First-principles data

[r2SCAN+SOC] ScAlCO (R-3m) (remark: The undoped crystal's own electrons and holes change the coefficient by 10 μV/K or more up to 10¹⁸ per cm³ at 600 K and up to 10¹⁹ at 900 K, and the second set's often at heavier doping and lower temperature too. Those values hang on the gap, and on giving electrons and holes the same relaxation time. r2SCAN usually makes a gap too narrow. HSE06 gives these bands a gap of 1.18 eV): Seebeck coefficient Sa of the undoped material at 300 K = -13 μV K⁻¹, Seebeck coefficient Sa of the undoped material at 600 K = -4 μV K⁻¹, Seebeck coefficient Sa of the undoped material at 900 K = 1 μV K⁻¹
[r2SCAN+SOC] ordered Bi2Te2.5S0.5 (Cm) (remark: The undoped crystal's own electrons and holes change the coefficient by 10 μV/K or more up to 10¹⁹ per cm³ at 300 K, up to 10²⁰ at 600 K and up to 10²⁰ at 900 K, and the second set's often at heavier doping and lower temperature too. Those values hang on the gap, and on giving electrons and holes the same relaxation time. r2SCAN usually makes a gap too narrow. HSE06 gives these bands a gap of 0.04 eV): intrinsic Seebeck coefficient at 600 K = -3 μV K⁻¹, intrinsic Seebeck coefficient at 900 K = 0 μV K⁻¹
[HSE06+SOC] Ti2FePtSb2 (I-42d): Seebeck coefficient Sa of the undoped material at 900 K = 254 μV K⁻¹, thermopower S (undoped, c direction, 900 K) = 222 μV K⁻¹
[HSE06+SOC] half-Heusler TiPtGe (F-43m): intrinsic Seebeck coefficient at 900 K = 84 μV K⁻¹
[r2SCAN+SOC] BaPd(SeO3)2 (C2/c): thermoelectric power of the undoped crystal along its lowest-resistivity direction at 900 K = -686 μV K⁻¹, thermopower S at 900 K (undoped, direction of second-highest electrical conductivity) = 1164 μV K⁻¹
[HSE06+SOC] calcium digermanide (P-3m1): thermopower S (undoped, c direction, 300 K) = -17 μV K⁻¹, thermopower S (undoped, c direction, 600 K) = -30 μV K⁻¹, thermopower S (undoped, c direction, 900 K) = -29 μV K⁻¹
[r2SCAN+SOC] SrAgP (P6_3/mmc) (remark: The undoped crystal's own electrons and holes change the coefficient by 10 μV/K or more up to 10¹⁸ per cm³ at 600 K and up to 10¹⁹ at 900 K, and the second set's often at heavier doping and lower temperature too. Those values hang on the gap, and on giving electrons and holes the same relaxation time. r2SCAN usually makes a gap too narrow. HSE06 gives these bands a gap of 0.89 eV): thermopower S (undoped, c direction, 300 K) = 341 μV K⁻¹, thermopower S (undoped, c direction, 600 K) = 164 μV K⁻¹
[r2SCAN+SOC] La2AgCuO2S2 (P-4m2): intrinsic Seebeck coefficient at 900 K = -568 μV K⁻¹
[r2SCAN+SOC] ScInS3 (P21/m): thermoelectric power of the undoped crystal along its lowest-resistivity direction at 900 K = -705 μV K⁻¹, thermopower S at 900 K (undoped, direction of second-highest electrical conductivity) = -282 μV K⁻¹, Seebeck coeff. (intrinsic, 3rd most conductive direction, 900 K) = 737 μV K⁻¹
[HSE06+SOC] Ba3Sn2 (P4_32_12): intrinsic Seebeck coefficient at 300 K = -406 μV K⁻¹
[HSE06+SOC] AsSeI (P2_1/c): thermoelectric power of the undoped crystal along its lowest-resistivity direction at 900 K = -752 μV K⁻¹, Seebeck coeff. (intrinsic, 3rd most conductive direction, 900 K) = -410 μV K⁻¹
[r2SCAN+SOC] La3Si3Cl2 (C2/m) (remark: The undoped crystal's own electrons and holes change the coefficient by 10 μV/K or more up to 10²¹ per cm³ at 300 K, up to 10²¹ at 600 K and up to 10²¹ at 900 K, and the second set's often at heavier doping and lower temperature too. Those values, of which some even have their sign reversed, hang on the overlap, and on giving electrons and holes the same relaxation time. r2SCAN can close a real gap. HSE06 gives these bands no gap): intrinsic Seebeck coefficient at 300 K = -5 μV K⁻¹, intrinsic Seebeck coefficient at 600 K = -15 μV K⁻¹, intrinsic Seebeck coefficient at 900 K = -26 μV K⁻¹